Simulation summary

When a Ga vacancy near the interface of a SiO$_2$ layer on a GaN(1$\bar{1}$00) substrate (3.4 Å into the GaN from interface 2, at a site bonded to 4 N, Fermi level at the VBM of GaN, against α-Ga) is calculated with HSE06 (remark: one site in one model; a broken-symmetry spin state; a hybrid's energy for a metal is a doubtful reference; not checked against measurements), the formation energy of the defect with charge q = +1 is 7.11 eV.
When the etch step (*Si)(*SiH)2Si• + Br2(g) → (*Si)(*SiH)2SiBr + Br(g) (the dangling bond taking Br from Br2) on H-Si(110) surface with each top Si atom singly terminated (simulation cell of 1.25 nm²) is calculated with r²SCAN+rVV10 (remark: not checked against measurements), the desorption energy of the gas-phase product is 0.50 eV.
We ran ωB97M-V on a saddle from the learned potential OrbMol-v2 on the gas-phase oxidative addition Ir(EtCp)(CO) + NH3 → IrH(EtCp)(NH2)(CO) (remark: not checked against measurements; DFT didn't confirm this saddle; strong spin-orbit coupling is left out) and found that its transition-state electronic energy relative to the separated reactants, triplet path is 160.4 kJ mol⁻¹.
When interstitial H near the interface of amorphous La2O3 on amorphous HfO2 (5.3 Å into the amorphous La2O3 from interface 2, bonded to 1 La + 1 O at charge +1, bonded to 3 La at charge -1, Fermi level at the VBM of amorphous La2O3, against H2 molecules) is calculated with r2SCAN (remark: one site in one model; includes a wider rearrangement of the stack; not checked against measurements), the formation energy of the defect with charge q = -1 is 2.12 eV.
When a water interstitial (H2O or 2 OH) in amorphous In-Ga-Zn oxide of atomic ratio In:Ga:Zn = 1:4:1 (mean over sites next to voids) is calculated with HSE06 (relaxed in HSE06) (remark: a learned potential made the glass; not checked against measurements, and a related check on crystals missed), the energy of the hydroxyl pair with respect to the undissociated molecule is -0.30 eV.
When an ordered monolayer of the amine C10H6F17N (R-NH2 → RNH2*, R = 1H,1H,2H,2H-perfluorodecyl) on (111) face of bare iridium (1-molecule cell, 2.24 molecules/nm²) is calculated with r²SCAN+rVV10 on rev-vdW-DF2 geometries (remark: not checked against measurements; a thicker slab probably binds a little more strongly), the grafting energy per molecule from the vapour onto the ungrafted surface (favourable when negative) is -2.35 eV.
We ran r2SCAN on Pd on Ge's site in alpha-quartz GeO2 (P3121) and found that its net atomic charge of Pd from Bader analysis, defect charge state -4 is 0.59 e.
We ran r2SCAN on a CuInP$_2$S$_6$-type monolayer of AgScP$_2$S$_6$ (without the polar distortion, lattice held at that of the polar form) (remark: not checked against measurements; it has no polar well) and found that its ΔE relative to the polar state is 0.07 meV per 10-atom cell.
We ran r2SCAN on GaN (F-43m) (in shear on (111) along [1-10], other stresses relaxed) and found that its normal strain ε$_n$ across the shear plane at γ = 1.4% is 0.0 %, its normal strain ε$_n$ across the shear plane at γ = 3.5% is 0.0 %, its normal strain ε$_n$ across the shear plane at γ = 7% is 0.0 %, its normal strain ε$_n$ across the shear plane at γ = 10.5% is 0.0 %, its normal strain ε$_n$ across the shear plane at γ = 14% is -0.1 % and its normal strain ε$_n$ across the shear plane at γ = 17.5% is -0.3 %.
We ran DD-PBE0 on HSE06 geometries on the F$_{\mathrm{O}}$–Si$_{\mathrm{Hf}}$ pair in monoclinic HfO$_2$ (P2$_1$/c) (q = 0, S = 1/2, 3-fold coordinated O site with a mean Hf–O distance of 2.08 Å, approximate C1 symmetry) and found that its integrated spin density summed over all F sites is 0.05 electrons, its integrated spin density summed over all Hf sites is 0.04 electrons, its integrated spin density summed over all O sites is 0.32 electrons and its integrated spin density summed over all Si sites is 0.59 electrons.
We ran optB88-vdW//rev-vdW-DF2 on SiI3N(C(CH3)(NCH(CH3)2))(CH(CH3)2) adsorbed on Ni/Si-terminated NiSi(010) (axes b < a < c) (remark: the same calculation in rev-vdW-DF2 missed its lab check on binding energies; the surface itself rearranges; a lower, chelated state may have been missed) and found that its Gibbs adsorption energy within the harmonic approximation at 200 °C and 10 Pa is 0.42 eV, its Gibbs adsorption energy within the harmonic approximation at 300 °C and 10 Pa is 0.72 eV and its Gibbs adsorption energy within the harmonic approximation at 400 °C and 10 Pa is 1.01 eV.
We ran r²SCAN+rVV10 on rev-vdW-DF2 geometries on an ordered monolayer of the thiol C6H5F9S (R-SH → RS* + H*, R = 1H,1H,2H,2H-perfluorohexyl, H* on a surface anion) on clean rutile SnO$_2$(110) slab (1-molecule cell, 2.33 molecules/nm²) (remark: not checked against measurements; sensitive to the slab's thickness) and found that its grafting energy per molecule from the vapour onto the ungrafted surface (favourable when negative) is -2.65 eV.
When the third transition state for Si–N bond cleavage by aqueous HF$_2$⁻ in the silicon nitride cluster model Si(NH$_2$)$_2$(OH)-NHSiH$_3$ (no further explicit waters, etchant at 1 mol/L, associative path; at this point: Si-N breaks) is calculated with ωB97M-V/SMD//B3LYP-D4, the Si(central)–N(leaving) Wiberg index is 0.21, the IAO net charge q(Si) of the central atom is 1.83 e and the IAO atomic charge on the departing N atom is -1.00 e.
We ran RPBE on a 5-atom Bi cluster on Ag(111) (unreacted with the surface) (remark: the same calculation in r2SCAN+rVV10 missed its lab check) and found that its total energy difference, heaped or upright configuration minus flat-lying configuration is 0.60 eV.
We ran r2SCAN on a Ga atom (bonded to 4 O; to 5 O without the defect; 2.26 Å from the defect) at an O vacancy with one H 2.4 Å away (charge -1; as H on metal; the missing O was bonded to 1 In and 2 Ga; the metals nearest to the vacant site are Ga at 1.3 Å, In at 1.9 Å, Ga at 2.2 Å, Ga at 3.6 Å and In at 3.6 Å) in amorphous indium gallium oxide with an atomic In:Ga ratio of 1:1 (remark: such values missed their lab check; a learned potential made the glass; metals trap two of the electrons, and in HSE06 such forms are almost never as stable as charge +1; the sign means little, as η is near 1) and found that its nuclear quadrupole coupling constant C_Q of ⁷¹Ga is -9.5 MHz and its EFG tensor asymmetry is 0.94.
We ran r²SCAN+rVV10 on a single Pt adatom on Pt(111) with 1/4 ML of adsorbed S (remark: the program warned about an electronic state; the added element's arrangement is assumed) and found that its nearest-neighbor S distance at the saddle point of the minimum-barrier hop is 2.14 Å, its h$_{TS}$ of the easiest hop (zero at the clean surface's outermost atom) is 0.74 Å, its q$_{Bader}$ at the saddle point of the easiest hop is 0.01 e and its abs(m$_s$) of the adatom from Hirshfeld partitioning, saddle point of the lowest-barrier hop is 0.00 Bohr magnetons.
When an O atom (bonded to 2 Ga and 1 Zn; 3.98 Å from the defect) at interstitial H (charge +1; as a hydroxyl; nearest metals Ga at 2.4 Å, Zn at 2.6 Å, Ga at 2.7 Å, Ga at 3.3 Å and In at 3.4 Å) in amorphous InGaZnO_x (In/Ga/Zn molar ratio 1/2/1) is calculated with r2SCAN (remark: such values missed their lab check; a learned potential made the glass), the ¹⁷O quadrupolar coupling constant C_Q is 5.24 MHz and the EFG tensor asymmetry is 0.59.
When the band of the wag of SiH2 bonded to Cl and O (mixed with the scissor of SiH2 bonded to Cl and O; one mode per cell) at the reacting site after the step O-H* + SiH2Cl2 → O-SiH2Cl* + HCl on hydroxyl-covered (0001) face of alpha-Al$_2$O$_3$ with 15.3 bridged OH groups/nm² (in-plane cell area of 1.4 nm²) is calculated with rev-vdW-DF2 (remark: such values missed their lab check in r2SCAN+rVV10; the product may have lower forms), the harmonic wavenumber is 886 cm⁻¹.
We ran r²SCAN+rVV10 on the reaction Si-O + CH3OH → Si-OCH3 + H-O of one molecule with one Si-O bond in Si$_{28}$B$_6$P$_4$O$_{75}$ model of BPSG with three B and two P for every 14 Si (arithmetic mean across 3 typical bonds) (remark: this method missed its lab check on reaction energies; the glass is a bond-switching model) and found that its product-state energy with the free molecule plus empty glass as the zero of energy (negative = more stable) is 0.41 eV.
When an In atom (bonded to 7 O at 2.08 to 2.64 Å) in amorphous indium gallium oxide with an atomic In:Ga ratio of 3:1 (undefected host, quenched structure no. 8) is calculated with HSE06 on r²SCAN geometries (remark: such values missed their lab check, which had only other elements; a learned potential made the glass), the nuclear quadrupole interaction constant C_Q(¹¹⁵In) is -142 MHz.
When the reaction F* + H* → HF(g) (recombinative desorption) at facing atoms of two dimer rows (Ge-F and Ge-H) on otherwise clean Si(001)-2×1 (2.36 nm² cell) is calculated with r²SCAN+rVV10, the d(F–H) at the TS (bond formed) is 1.31 Å, the R(Ge-H) in the transition-state geometry, bond broken is 1.79 Å, the R(Ge-F) in the transition-state geometry, bond broken is 2.08 Å and the lower bound on the imaginary mode frequency at the first-order saddle point is 1151 cm⁻¹.
We ran PBEsol with a finer k-mesh on r²SCAN+rVV10 geometries on a polar Pca2_1 HfO$_2$(111) slab between the (0001) faces of two ruthenium electrodes shorted together (film thickness: 10 cation planes, electrodes: hcp Ru strained to the film, interfaces: abrupt, single domain, P reference: cubic fluorite) (remark: the same calculation in r2SCAN+rVV10 missed its lab check; includes any change in the interface's bonding) and found that its ferroelectric modulation of the electron barrier height (polarisation away from minus towards the electrode) is -0.24 eV.
When an N atom (in C6H18N3Zr; bonded to 2 C and Zr, and to Si of the surface) of reacted Zr(NMe2)4 (split into C6H18FN3Zr (with F from the slab, on O and Si) and C2H6N (on Si)) on α-cristobalite SiO$_2$(101) at a surface fluorine coverage of 4.9 nm⁻² (θ = 0.61 nm⁻²) is calculated with r²SCAN on r²SCAN+rVV10 geometries (remark: other products may be lower), the ground-state q$_{Bader}$(N) is -1.42 e, the final-state partial charge on N from Bader analysis, including the charge of the core hole is -1.28 e and the core-hole-induced increase in the adsorbate's Bader electron count (overestimates CT) is 0.18.
When a vacancy on a W site near the interface of amorphous Al$_2$O$_3$ on monolayer WSe$_2$ (3.2 Å into the 2D WSe$_2$ monolayer from interface 2, 6 Se nearest neighbours) is calculated with HSE06+D3(BJ) (remark: one site in one model; a metastable level; includes a wider rearrangement of the stack; the carrier is trapped on other atoms nearby; not converged with the cell's size; a broken-symmetry spin state; this method missed its lab check; includes rebonding), the vertical level for charge -2 → -3 above the VBM of monolayer WSe$_2$ is 1.83 eV, the E(q = -3, geometry of q = -2) − E(q = -3, relaxed geometry) is 0.84 eV, the vertical level for charge -3 → -2 above the VBM of monolayer WSe$_2$ is 1.15 eV and the configuration coordinate displacement ΔQ for the -2/-3 transition is 8.6 amu^½ Å.
When an O atom (bonded to 1 In and 4 Zn; to 1 In and 3 Zn without the defect; 2.85 Å from the defect) at an O vacancy (charge +2; the missing O was bonded to 1 In and 3 Zn; nearest metals Zn at 1.9 Å, Zn at 2.3 Å, In at 2.3 Å, Zn at 2.6 Å and Zn at 2.9 Å) in amorphous indium zinc oxide with an atomic In:Zn ratio of 1:2 is calculated with LAK on r²SCAN geometries (remark: such values missed their lab check; a learned potential made the glass; the sign means little, as η is near 1), the ¹⁷O quadrupolar coupling constant C_Q is -2.24 MHz.
When solid Cu(C5H2F7N2)2 (C5H2F7N2 has SMILES N=C(C(F)=C([NH-])C(F)(F)F)C(F)(F)F) (molecular crystal, SG P$\bar{1}$, 4 f.u./primitive cell) is calculated with r²SCAN-D4//rev-vdW-DF2 (remark: the same calculation in rev-vdW-DF2 missed its lab check on differences between like compounds; melting and decomposition are ignored; this method overstates metal-organics' vapor pressures, on average over tenfold), the log10 of the vapor pressure in Pa at 25 °C is -3.3, the log10 of the vapor pressure in Pa at 50 °C is -1.7, the log10 of the vapor pressure in Pa at 100 °C is 0.9, the log10 of the vapor pressure in Pa at 150 °C is 2.8 and the temperature giving 1 Torr saturation vapor pressure over the solid is 404 K.
When the Al(OH)$_2$(H$_2$O)-OSi(OH)$_3$ + HF$_2$⁻ reaction in water (Al–O bond breaking, Al silicate cluster model) (3 additional explicit water molecules, 1 M etchant, pathway in which the metal first binds the incoming group) is calculated with r²SCAN-D4/SMD//B3LYP-D4 (remark: this method missed its lab check; includes the metal's uptake of water; the metal may hold too few waters; forms with a further bridge, which can be much lower, were left out), the free energy of the pre-reaction complex with respect to the isolated reactants at 25 °C is -39.0 kJ mol⁻¹.
When the aqueous-phase reaction of OH⁻/N(CH$_3$)$_4$⁺ with the low-k OSG model cluster Si(CH$_3$)(OH)$_2$–OSi(OH)$_3$ that breaks the Si–O bond (microsolvated by 3 additional H2O, c(preassociated etchant) = 1 mol/L, associative path) is calculated with PBE0-D3(BJ)/SMD//B3LYP-D4 (remark: this method missed its lab check; the change with temperature is unreliable), the log10 of the Eyring rate constant per bond (s⁻¹) at 80 °C and 1 M preassociated etchant is 1.4.
When the gas-phase reaction WHCl$_4$ + H$_2$ → WH$_2$Cl$_3$ + HCl is calculated with ωB97X-D3(BJ) (ωB97X-V for some structures), the entropy change from separated reactants to the transition state on the doublet potential energy surface at 298 K and 1 bar is -120.4 J/(mol K) and the ZPVE term in the enthalpy barrier for the doublet channel with respect to infinitely separated reactants is 8.6 kJ mol⁻¹.
When the point defect La$_{\mathrm{Ca}}$ in CaF$_2$ (Fm$\bar{3}$m) (total magnetic moment 0 μB for q = -1 and 1 μB for q = -2) is calculated with HISS (remark: a lower electronic state was found; such values missed their lab check), the E$_{abs}$ for electron photoemission to the conduction band from q = -2 (vertical) is 1.43 eV and the vertical photoluminescence energy for hole capture at charge -2 is 9.17 eV.
We ran HSE06 ΔSCF on r²SCAN+rVV10 geometries on a Si atom (in C3H9Si; bonded to 3 C, and to O of the surface) of reacted SiMe3(OMe) (split into C3H9Si (on O) and CH3O (on Zr)) on bare monoclinic ZrO2(-111) (coverage 0.75 per nm²) (remark: its lab check passed, but had no case like this; other products may be lower) and found that its binding energy E$_b$ of the silicon 2p3/2 level with respect to the vacuum level of the surface without adsorbates (calibrated to one measured line) is 106.07 eV.
We ran HSE06 on N on O's site near the interface of amorphous HfO2 on amorphous In3GaZn2O8 (2.6 Å into the amorphous In3GaZn2O8 from interface 1, at a site bonded to 3 In + 1 Zn) (remark: one site in one model; a metastable level; the glass itself may hold the carrier; includes a wider rearrangement of the stack; not converged with the cell's size; its depth differs with its charge; this method missed its lab check; includes rebonding) and found that its E − E$_V$ of amorphous In$_3$GaZn$_2$O$_8$ for the vertical +3 → +4 transition is 0.61 eV, its E(q = +4, geometry of q = +3) − E(q = +4, relaxed geometry) is 1.47 eV and its configuration coordinate displacement ΔQ for the +4/+3 transition is 7.1 amu^½ Å.